NbPtSe2Te2 (Pm, monoclinic); r2SCAN+D3(BJ); shortest distance from Nb to its first shell of neighbours: 2.571 Å; longest distance from Nb to its first shell of neighbours: 3.115 Å
TaNbCN (Pm, monoclinic); GGA-PBEsol; shortest distance from Nb to its first shell of neighbours: 2.220 Å; longest distance from Nb to its first shell of neighbours: 2.253 Å
Nb2AsP (Cm, monoclinic); GGA-PBE; shortest distance from Nb to its first shell of neighbours: 2.532 Å; longest distance from Nb to its first shell of neighbours: 2.646 Å
Sr2AlNbO6 (strontium aluminum niobate) (P4/mmm, tetragonal), -1.6% biaxial strain in the (001) plane; LDA (remark: doubtful); shortest distance from Nb to its first shell of neighbours: 1.913 Å; longest distance from Nb to its first shell of neighbours: 1.954 Å
TaNb3Se8 (P2/m); GGA-PBEsol; shortest distance from Nb to its first shell of neighbours: 2.546 Å; longest distance from Nb to its first shell of neighbours: 2.604 Å
tetragonal potassium niobium oxide, +2.25% biaxial strain in the (001) plane; LDA (remark: doubtful); shortest distance from Nb to its first shell of neighbours: 1.914 Å
TaNbO5 (Pm, monoclinic); GGA-PBE; shortest distance from Nb to its first shell of neighbours: 1.875 Å; longest distance from Nb to its first shell of neighbours: 2.282 Å
HfTaNb4N6 (Pm, monoclinic); r²SCAN; shortest distance from Nb to its first shell of neighbours: 2.186 Å; longest distance from Nb to its first shell of neighbours: 2.253 Å
Ta2Nb2TiC5 (Cm, monoclinic); GGA-PBE; shortest distance from Nb to its first shell of neighbours: 2.196 Å; longest distance from Nb to its first shell of neighbours: 2.278 Å
Ta5NbN6 (Cm, monoclinic); GGA-PBEsol; shortest distance from Nb to its first shell of neighbours: 2.164 Å; longest distance from Nb to its first shell of neighbours: 2.166 Å
NbW6 (C2/m); GGA-PBE; shortest distance from Nb to its first shell of neighbours: 2.767 Å; longest distance from Nb to its first shell of neighbours: 2.803 Å
NbMoSe4 (Cm, monoclinic); r2SCAN+D3(BJ); shortest distance from Nb to its first shell of neighbours: 2.568 Å; longest distance from Nb to its first shell of neighbours: 2.591 Å
HfZrNb2O8 (Pm, monoclinic); GGA-PBEsol; shortest distance from Nb to its first shell of neighbours: 2.041 Å; longest distance from Nb to its first shell of neighbours: 2.179 Å
NbWRu2O8 (P2/m, monoclinic); GGA-PBE; shortest distance from Nb to its first shell of neighbours: 2.002 Å; longest distance from Nb to its first shell of neighbours: 2.013 Å
NbMoAs4 (Cm, monoclinic); r²SCAN; shortest distance from Nb to its first shell of neighbours: 2.653 Å; longest distance from Nb to its first shell of neighbours: 3.377 Å
Ti2NbVN4 (C2/m, monoclinic); r²SCAN; shortest distance from Nb to its first shell of neighbours: 2.144 Å; longest distance from Nb to its first shell of neighbours: 2.168 Å
Ta3Nb2VN6 (Pm); GGA-PBE; shortest distance from Nb to its first shell of neighbours: 2.197 Å; longest distance from Nb to its first shell of neighbours: 2.271 Å
Ta2NbAsO10 (Pm, monoclinic); GGA-PBE; shortest distance from Nb to its first shell of neighbours: 1.790 Å; longest distance from Nb to its first shell of neighbours: 2.251 Å
Li2TaNbO6 (C2, monoclinic); LDA; shortest distance from Nb to its first shell of neighbours: 1.938 Å; longest distance from Nb to its first shell of neighbours: 2.011 Å
ZrTaNbN3 (C2/c, monoclinic); GGA-PBE; shortest distance from Nb to its first shell of neighbours: 2.221 Å; longest distance from Nb to its first shell of neighbours: 2.331 Å
Nb2CN (Pm, monoclinic), -3% biaxial strain in the (100) plane; r²SCAN (remark: doubtful: the k-mesh, or the interpolation on it, may be too coarse); shortest distance from Nb to its first shell of neighbours: 2.107 Å
Nb2V2CN3 (Cm, monoclinic); GGA-PBE; shortest distance from Nb to its first shell of neighbours: 2.064 Å; longest distance from Nb to its first shell of neighbours: 2.270 Å
TaNbAs2P2 (Cm, monoclinic); GGA-PBEsol; shortest distance from Nb to its first shell of neighbours: 2.562 Å; longest distance from Nb to its first shell of neighbours: 3.306 Å